clean (0001) facet of Ru, reaction Hf(MeCp)2Me(OMe) → C14H19HfO* + H* (by C-H scission; Hf(MeCp)2Me(OMe) = methoxo(methyl)bis(methylcyclopentadienyl)hafnium) at a full inhibitor layer of trimethoxy(propyl)silane (bound by Si(nPr)(OMe)3 → SiC6H15O3* + ½ H2; 1.9 per nm²), less one molecule per cell,, 1.57 nm² cell by r2SCAN+rVV10 (remark: an unconfirmed saddle; other bonds change too) -> Bader charge of the reacting C atom at the transition state -0.49 e, Bader charge of the reacting H atom at the transition state -0.06 e